DFT results

formula	case	method	remark	result
ferroelectric orthorhombic hafnium dioxide	C incorporated on the O sublattice adjacent to Si incorporated on the Hf sublattice, charge +2, at a 4-fold site of O, C1 symmetry, local vibrational mode: the 2nd highest of 3	HSE06 at r2SCAN's lattice	its lab check passed, but had no case like this; the structure may be metastable in r2SCAN	harmonic wavenumber (96-site cell, one k-point) 909 cm-1
In on P's site near the interface of Al2O3 on In-terminated InP(001)	7.8 Å into the InP from interface 2, the lower cation-terminated (001) face of InP against Al2O3, at a site bonded to 4 In, Fermi level at the VBM of InP, against tetragonal In and black P	HISS	one site in one model; includes a wider rearrangement of the stack; a hybrid's energy for a metal is a doubtful reference; not checked against measurements	formation energy (charge +3) 1.78 eV